Simulation summary

amorphous Sb<sub>23</sub>S<sub>60.8</sub>Te<sub>16.2</sub> by r2SCAN+D3 (remark: a learned potential made the glass) => calculated E<sub>g</sub> excluding tail states 1.22 eV
amorphous As<sub>24</sub>Ge<sub>6</sub>Se<sub>70</sub> by HSE (remark: a learned potential made the glass) => calculated E<sub>g</sub> excluding tail states 2.17 eV
amorphous As<sub>28</sub>Ge<sub>12</sub>Te<sub>45.6</sub>Se<sub>14.4</sub> by HSE (remark: a learned potential made the glass) => calculated E<sub>g</sub> excluding tail states 1.56 eV
amorphous Ge26Si7Sb5S49.6Se12.4 by HSE (remark: a learned potential made the glass) => calculated E<sub>g</sub> excluding tail states 2.76 eV